First-principles data

Sc2Si [Cmcm] / r²SCAN / density: 3.180 g/cm³ / mean distance to the nearest neighbour: 2.752 Å / lattice constant a: 4.011 Å / lattice constant b: 10.35 Å / lattice constant c: 5.936 Å / mean distance from the Sc site to its first shell of neighbours: 3.026 Å
InAl2GaAs2Sb2 [Pm] / GGA-PBEsol (remark: doubtful: the gap is so narrow that the bands may be crossed or inverted) / computed smallest direct gap: 0.066 eV
BaClBr [R-3m] / AM05 / computed smallest direct gap: 5.170 eV
MgGa2Al2 [I4/mmm] / MACE-MPA-0 (machine-learned potential) / bulk modulus: 61 GPa
LiAl3As2Se2 [P-4m2] / GGA-PBEsol (remark: without LO-TO splitting) / top optical phonon: 403 cm-1
HfSH2 [R3m] / r²SCAN / energy of formation: -1.01 eV/atom
Al5P2AsN2 [I-4m2] / DFT-LDA / volume: 15.7 Å³/atom
AlTe [Fm-3m], on the lattice of GaTe / rVV10 (remark: without LO-TO splitting) / top optical phonon: 90 cm-1
Ga4SnSb2Te [I-42m], at 8 GPa / GGA-PBEsol / lowest optical phonon at the zone centre (negative if imaginary): 18.47 cm⁻¹
epsilon-InSe, -1% uniaxial strain along [0001] / r2SCAN+D3(BJ) / lowest optical phonon at the zone centre (negative if imaginary): 19.22 cm⁻¹
SnSi5 [P2/m] / DFT-LDA / volume: 21.6 Å³/atom
Mg4LaY [F-43m], -3% biaxial strain in the (110) plane / HSE (remark: without LO-TO splitting) / top optical phonon: 332 cm-1
CsRbLu2O4 [P-6m2] / r²SCAN (remark: without LO-TO splitting) / top optical phonon: 492 cm-1
Ta2TiN3 [P63/mmc] / HSE / computed band gap: 0.00 eV
La2Au4Zn2GaSn [C222] / HSE03 / computed band gap: 0.00 eV
W6SiAs [Pm-3] / BLYP / density of states within about 0.2 eV of the Fermi level: 0.580 states/eV per atom
Zr2Mo3N5 [P-6m2] / optB88-vdW (remark: doubtful: it includes the strain energy of another functional's geometry) / energy of formation: -0.92 eV/atom
ordered AuSeBr0.25Cl0.75 [P1] / r2SCAN+D3(BJ) / energy of formation: -0.26 eV/atom
orthorhombic KCN [Pmmn] / r2SCAN+D3(BJ)-ATM / energy of formation: -0.42 eV/atom; vs experiment: KCN (Fm-3m): formation enthalpy -113 kJ/mol, or -0.39 eV/atom (298 K)
LaNiZnGa2 [I-4m2] / MACE-MPA-0 (machine-learned potential) / volume: 19.0 Å³/atom
LaTaAs2 [R-3m], on the lattice of LaHfAs2 / HSE / computed band gap: 0.00 eV
Mg2SnSiP4 [I-4] / GGA-PBEsol / hole mass (harmonic mean over directions): 0.426 m_e / shear modulus (Hill average): 28.86 GPa / Young's modulus (Hill average): 75.79 GPa / elastic constant C11: 99.76 GPa / elastic constant C12: 51.15 GPa
Ga6AlAs7 [I-4m2] / GGA-PBEsol (remark: without LO-TO splitting) / top optical phonon: 379 cm-1
Cs2Ga2As2O [C2/m], +2.25% shear strain between [100] and [010] / SevenNet-l3i5 (machine-learned potential) / energy relative to the unstrained cell: 0.561 meV/atom / shear stress: 0.286 GPa
ordered SnS0.5Se1.5 [Pmn21] / PET-OMAD-S+D3(BJ) (machine-learned potential) / volume: 23.2 Å³/atom
CaRh3InGe [P-6m2] / GGA-PBEsol / volume: 18.2 Å³/atom
MgHfCu2 [P4/mmm] / PET-OMat-S (machine-learned potential) / lowest optical phonon at the zone centre (negative if imaginary): 127.1 cm⁻¹
Ta2CuAgAl2 [C2/m] / HSEsol / volume: 15.0 Å³/atom
In2STeSe [Cc] / r²SCAN / mean electron mass: 0.16 m_e
HgTaPd [P4/nmm] / DFT-LDA / density of states within about 0.2 eV of the Fermi level: 0.433 states/eV per atom
YScAl2N4 [C2/m], +2.4% biaxial strain in the (010) plane, other dimensions held / r²SCAN / energy relative to the unstrained cell: 15.53 meV/atom / mean in-plane stress, positive in tension: 9.036 GPa
Ba4SrAu2S7O [Cm], +3% biaxial strain in the (100) plane, other dimensions held / GGA-PBEsol / energy relative to the unstrained cell: 10.89 meV/atom / mean in-plane stress, positive in tension: 2.083 GPa